Simulation summary

compound, space group, system, theory, remark, result
monoclinic HfO2, P21/c, "interstitial Li, net spin 0 μB at charge +1 and 1 μB at charge 0", HSE06, one charge is never the lowest (negative U); such energies were too low in their lab check, vertical photoionization energy (electron release from charge 0) 1.28 eV
indium gallium zinc oxide InGaZnO4, P2/m, "O vacancy, cation-ordered structure, O site coordinated by 1 Ga + 3 In, average distance 2.15 Å, total magnetic moment 0 μB for q = +2 and 1 μB for q = +1, metastable configuration for q = +1", r²SCAN, one charge is never the lowest (negative U); one charge would lose its carrier to a band; such energies were too low in their lab check, vertical photoionization energy (electron release from charge +1) 0.79 eV; vertical emission energy if radiative (hole capture at charge +1) 1.00 eV
monoclinic ZrO2, P21/c, "O vacancy, O site, CN = 4 (Zr), d_avg = 2.21 Å, M = 0 μB (q = 0), 1 μB (q = -1)", r²SCAN, such energies were too low in their lab check, vertical photoionization energy (electron release from charge -1) 0.62 eV
β-Si3N4, -, "O replacing N, on N bonded to 3 Si at 1.74 Å on average, magnetization 1 μB per cell at charge -2 and 0 μB per cell at charge -3, not the lowest-energy form at charge -3", HISS, it has rearranged away from the named sites; one charge is never the lowest (negative U); such values missed their lab check, vertical photoionization energy (electron release from charge -3) 2.22 eV; vertical emission energy if radiative (hole capture at charge -3) 4.41 eV
alpha-quartz SiO2, -, "Pt in an interstitial position, spin magnetic moments of 0 and 1 μB in charge states 0 and -1, respectively", HISS, one charge is never the lowest (negative U); such values missed their lab check, vertical photoionization energy (electron release from charge -1) 3.83 eV; vertical emission energy if radiative (hole capture at charge -1) 5.15 eV
monoclinic Ga2O3, -, "As replacing O, on O bonded to 3 Ga at 1.87 Å on average, magnetization 0 μB per cell at charge +1 and 1 μB per cell at charge 0, not the lowest-energy form at charge 0", HSE06, one charge is never the lowest (negative U); such energies were too low in their lab check, vertical photoionization energy (electron release from charge 0) 2.28 eV